DFT results

We ran rev-vdW-DF2 on the reaction Ni(CH3N(CH3)CH2CHN(CH3)CH3)Cl2* → NiCl2* + CH3N(CH3)CH2CHN(CH3)CH3* on Al/Ni-terminated NiAl(110) and found that its ν_imag of the transition state (magnitude, slab frozen) is 145 cm⁻¹, its total net Bader charge of the adsorbed species in the TS geometry is -2.01 e and its ΔE_ZPE‡ for the forward reaction is -0.06 eV.